We ran DFT (r2SCAN) on CrVO4-type InPO4 [Cmcm] and found that its κ$_L$ along the highest-κ direction at 300 K (r2SCAN, BTE) is 13.77 W/(m K).
We ran DFT (PBEsol) on a (001) slab of Nb$_5$Ga$_3$ [I4/mcm] and found that its surface energy is 2.34 J m⁻².